[DFT-r2SCAN] BaZn₂B₃As₂N₃ in P321, neutral nitrogen vacancy (V_{N}): vacancy-induced change in total magnetic moment = 1 Bohr magnetons
[the study of doping limits (r2SCAN, against HSE06's band edges)] Ag₂CuAsS₄ in I-4: VBM-referenced Fermi energy at the hole-doping limit = -0.14 eV, n-type Fermi-level pinning position below the conduction band edge = 0.52 eV
[DFT-r2SCAN] Ca3MoO6 in P21/c: mass per unit volume = 4.06 g/cm3, formation energy ΔEcp relative to the most competing phases = 8 meV atom⁻¹, cohesive energy of the solid = 5.83 eV/atom
[DFT-r2SCAN] GdTi₄C₂O₄ in P2/m: elastic shear modulus = 116 GPa, modulus of elasticity = 288 GPa
[DFT-r2SCAN] Zr₄Mn₃Fe₃Co₂ in Amm2, (011) surface: E_surf = 2.2 J m-2
[DFT-r2SCAN] Co₃₉Ni₄₀ in I4/m, hydrogen interstitial defect (Hᵢ): H–host binding energy for a single guest atom = 0.10 eV, ΔV on adding one H atom = 1.9 Å3, Δμ_tot of the cell upon incorporation of a single H atom = -0.23 Bohr magnetons, net magnetic moment reduction caused by one added H atom = 0.23 Bohr magnetons
[DFT-r2SCAN] Ta₃Be₂Si in Fddd, (021) surface: E_surf = 3.0 J m-2
[DFT-r2SCAN] MnCo₅Pt₄ in C2, transition: Curie: magnetic disordering energy = 185 meV per spin, local magnetic moment ratio m_disordered/m_ordered = 95 %, change in pressure from ordered to disordered local moments = 2.5 GPa
[DFT-r2SCAN] MgGeV2O8 in P1, (010) surface: E_surf = 0.7 J m-2
[DFT-r2SCAN] AlRuO₄ in P2₁/c: total magnetic moment per atom = 0.0 Bohr magnetons per atom
[DFT-r2SCAN] Mg₂TiO₃ in P-6m2, (11-23) surface: E_surf = 1.8 J m-2
[DFT-HSE06] Zn(OH)F (zinc hydroxide fluoride) in Cmc2₁: theoretical minimum direct energy gap = 4.81 eV
[DFT-r2SCAN] LaTh₃CN₃ in Pm-3m, (100) surface: r2SCAN E_ads(H₂, molecular) = -0.10 eV
[r2SCAN+rVV10] DyAl₃C₃ in Pbca: elastic shear modulus = 149 GPa, modulus of elasticity = 346 GPa
[DFT-r2SCAN] NaNbO₃ (sodium metaniobate) in P2/c: formation energy ΔEcp relative to the most competing phases = 58 meV atom⁻¹
[DFT-r2SCAN] GdY2Sc2ZrO12 in Cm (remark: the magnetic order is undecided): total magnetic moment per atom = 0.4 Bohr magnetons per atom
[DFT-r2SCAN] Ag6As4O13F in Cm: bulk modulus B0 = 40 GPa
[DFT-HSE06] AgAlSiO4 in P63: total magnetic moment per atom = 0.0 Bohr magnetons per atom
[DFT-r2SCAN] NaBiS2 in Fdd2: total magnetic moment per atom = 0.0 Bohr magnetons per atom
[DFT-HSE06] Ga2TiO5 in Pnma: theoretical minimum direct energy gap = 3.04 eV
[HSEsol] GaAl3O6 in R3: total magnetic moment per atom = 0.0 Bohr magnetons per atom
[DFT-HSE06] Pb₁₆PtZr₁₆O₄₇ in P1: theoretical E_gap with SO coupling = 2.63 eV, mass per unit volume = 7.99 g/cm3, formation energy ΔEcp relative to the most competing phases = 94 meV atom⁻¹
[DFT-HSE06] Ba₂BiScO₆ in Fm-3m: theoretical bandgap energy = 3.5 eV
[DFT-HSE06] GdH₉C₆O₉ in P2₁: theoretical minimum direct energy gap = 6.41 eV
[G0W0@r2SCAN] ZnBeSe₂ in Pmn2₁, start: r²SCAN, carriers: holes: G0W0 hole effective mass along the lightest direction = 0.27 m₀, maximum directional hole effective mass (G₀W₀) = 2.94 m₀, assured hole density-of-states effective mass (G0W0) = 0.72 m₀, p-type Fermi surface complexity factor Nv*K* from G0W0 = 1.3, assured Fermi surface complexity factor for holes from G0W0 = 1.3
[HSE06, with the vacuum from r2SCAN] TlGe₃TaO₉ in P-6c2, (0001) surface: IP (HSE06, most stable facet) = 7.41 eV
[r2SCAN+rVV10] Sb8Se9S3 in P-1: total magnetic moment per atom = 0.0 Bohr magnetons per atom
[r2SCAN+U+rVV10] CuMg(OH)₄ in P-1: total magnetic moment per atom = 0.0 Bohr magnetons per atom
[r2SCAN+rVV10] Sr3SiO in Pnma, (120) surface: E_surf = 0.9 J m-2
[DFT-r2SCAN] Ag₂Nb₁₃S₂₄ in P3m1: total magnetic moment per atom = 0.0 Bohr magnetons per atom
[r2SCAN+rVV10] Li3Mo6Te8 in P1, no spin: formation energy per atom = -0.5 eV/atom
[DFT-r2SCAN] Gd₂Al₂Si₃O₁₂ in I4₁/acd: mass per unit volume = 5.16 g/cm3, cohesive energy of the solid = 6.61 eV/atom